First-principles data

| Crystal | Case | Method | Remark | Result |
|---|---|---|---|---|
| bond-breaking step NH3* → NH2* + H* on fluorine-precovered molybdenum (110), 7.1 F nm⁻² | simulation cell of 1.12 nm² in the surface plane | harmonic transition-state theory on r2SCAN+rVV10//rev-vdW-DF2 | the same calculation in rev-vdW-DF2 missed its lab check on clean surfaces' barriers; the barrier may be too high, as the path starts above the reactants' lowest state; the layer rearranges into a higher form than its reference, and a lower one may exist | base-10 logarithm of the forward reaction rate constant in s⁻¹ at 200 °C 4.7; base-10 logarithm of the forward reaction rate constant in s⁻¹ at 300 °C 6.1; base-10 logarithm of the forward reaction rate constant in s⁻¹ at 400 °C 7.1; log₁₀(k_−1/s⁻¹), reverse step, per site with θ = 1 for each reacting adsorbate, T = 300 °C 1.2 |
| reaction Ru(EtCp)(dmpd)* + O* → Ru(cyclo[C(CHCH3)CHCHCHCH])(dmpd)* + OH* on Ru(0001) | dmpd: 2,4-dimethylpentadienyl | harmonic transition-state theory on RPBE//rev-vdW-DF2 | an adsorbed state has a lower form, perhaps behind a barrier; no saddle, and the path may rise further | log10 of the forward rate coefficient in s⁻¹ per surface site at 200 °C, for unit coverages of the reactants -1.2; log10 of the forward rate coefficient in s⁻¹ per surface site at 300 °C, for unit coverages of the reactants 1.2; log10 of the forward rate coefficient in s⁻¹ per surface site at 400 °C, for unit coverages of the reactants 2.9 |
| the reaction SiHOC(CF3)(CHC(CF3)(O))* → hfac* + SiH* on Ir(111) | hfac: hexafluoroacetylacetonate | harmonic transition-state theory on rev-vdW-DF2 | this method missed its lab check on barriers | base-10 logarithm of the forward reaction rate constant in s⁻¹ at 200 °C 6.8; base-10 logarithm of the forward reaction rate constant in s⁻¹ at 300 °C 8.0; base-10 logarithm of the forward reaction rate constant in s⁻¹ at 400 °C 8.9; log₁₀(k_−1/s⁻¹), reverse step, per site with θ = 1 for each reacting adsorbate, T = 300 °C 10.0 |